Computed values

| Compound | Space group | System | Functional | Result |
|---|---|---|---|---|
| ordered Ta$_{0.5}$Nb$_{0.5}$P | Pmm2, #25 | +1.5% isotropic strain within the (010) plane | DFT (r2SCAN) | lowest optical phonon frequency at Γ (imaginary shown as negative) 82.16 cm^-1 |
| Cs$_2$NbO$_4$Rb | I$\bar{4}$2m, #121 | - | DFT (r2SCAN) | lowest optical phonon frequency at Γ (imaginary shown as negative) 32.19 cm^-1; average high-frequency dielectric constant 2.656; polarization-averaged long-wavelength refractive index 1.630; birefringence n$_∥$ − n$_⊥$ relative to the optic axis 0.037 |
| Au2AgCuIn2 | C2 | - | DFT (PBEsol) | lowest optical phonon frequency at Γ (imaginary shown as negative) 23.57 cm^-1 |
| Ba$_2$FO$_3$Sc | P4/nmm, #129 | -2.4% uniaxial deformation along [001] | DFT (PBEsol) | lowest optical phonon frequency at Γ (imaginary shown as negative) 43.92 cm^-1 |
| AgCuIn | I4mm, #107 | - | PET-MAD-S 1.6 (machine-learned potential) | lowest optical phonon frequency at Γ (imaginary shown as negative) 110.1 cm^-1 |
| Cu$_2$LaLuO$_2$Te$_2$ | P4mm, #99 | - | MACE-MPA-0+D3(BJ) (machine-learned potential) | lowest optical phonon frequency at Γ (imaginary shown as negative) 41.64 cm^-1 |
| Al$_2$As$_3$PSr$_3$ | C2, #5 | ε = +2.4% along [100], all other strain components zero | DFT (r2SCAN) | lowest optical phonon frequency at Γ (imaginary shown as negative) 56.82 cm^-1 |
| Br$_6$CsFr$_2$K$_3$ | C2/m, #12 | - | DFT (r2SCAN) | lowest optical phonon frequency at Γ (imaginary shown as negative) 33.50 cm^-1; average high-frequency dielectric constant 2.507; polarization-averaged long-wavelength refractive index 1.583 |
| ordered Ga$_{0.75}$Al$_{0.25}$As | R3m, #160 | - | GFN1-xTB (tight binding) | lowest optical phonon frequency at Γ (imaginary shown as negative) 39.37 cm^-1 |
| NiTaZn | P6$_3$/mmc, #194 | - | PET-OMat-S (machine-learned potential) | lowest optical phonon frequency at Γ (imaginary shown as negative) 61.99 cm^-1 |
| TiRuCoGa | F-43m | at 4 GPa | SevenNet-0 (machine-learned potential) | lowest optical phonon frequency at Γ (imaginary shown as negative) 123.2 cm^-1 |
| PoSe$_4$Te | P2/m, #10 | +1.8% [100]/[010] shear strain | PET-MAD-S 1.6+D3(BJ) (machine-learned potential) | lowest optical phonon frequency at Γ (imaginary shown as negative) 19.79 cm^-1 |
| AlGa$_3$N$_2$P$_2$ | R3m, #160 | - | DFT (PBEsol) | lowest optical phonon frequency at Γ (imaginary shown as negative) 66.41 cm^-1 |
| HfMoPdTi | P4mm, #99 | - | DFT (r2SCAN) | lowest optical phonon frequency at Γ (imaginary shown as negative) 97.71 cm^-1 |
| NaCdAsO4 | I-4 | - | DFT (r2SCAN) | lowest optical phonon frequency at Γ (imaginary shown as negative) 96.22 cm^-1; average high-frequency dielectric constant 2.744; polarization-averaged long-wavelength refractive index 1.657; birefringence n$_∥$ − n$_⊥$ relative to the optic axis 0.075 |
| KIBr2 | R-3m | - | HSEsol | lowest optical phonon frequency at Γ (imaginary shown as negative) 13.55 cm^-1 |
| AgB$_2$Ir$_2$Sc | Cmmm, #65 | - | DFT (PBEsol) | lowest optical phonon frequency at Γ (imaginary shown as negative) 13.86 cm^-1 |
| BeZn2CdTe4 | P-42m | - | DFT (r2SCAN) | lowest optical phonon frequency at Γ (imaginary shown as negative) 48.93 cm^-1; average high-frequency dielectric constant 7.546; polarization-averaged long-wavelength refractive index 2.747 |
| As$_2$BaO$_{11}$Ta$_2$ | R$\bar{3}$m, #166 | - | DFT (PBEsol) | lowest optical phonon frequency at Γ (imaginary shown as negative) -71.62 cm^-1; average high-frequency dielectric constant 3.953; polarization-averaged long-wavelength refractive index 1.988; birefringence n$_∥$ − n$_⊥$ relative to the optic axis -0.104 |
| C$_2$GeHf$_4$S | P$\bar{6}$m2, #187 | - | PET-OMat-S (machine-learned potential) | lowest optical phonon frequency at Γ (imaginary shown as negative) 65.52 cm^-1 |
| WTi3Si4 | Pmm2 | - | PET-OMat-S (machine-learned potential) | lowest optical phonon frequency at Γ (imaginary shown as negative) 121.7 cm^-1 |
| InS$_2$Y | R$\bar{3}$m, #166 | at the lattice parameters of ScInS$_2$ | DFT (PBEsol) | lowest optical phonon frequency at Γ (imaginary shown as negative) 67.00 cm^-1 |
| In3AlP4 | R3m | - | DFT (r2SCAN) | lowest optical phonon frequency at Γ (imaginary shown as negative) 47.30 cm^-1 |
| Ga2Al2P3Sb | P3m1 | - | hybrid DFT (HSE06) | lowest optical phonon frequency at Γ (imaginary shown as negative) 49.67 cm^-1 |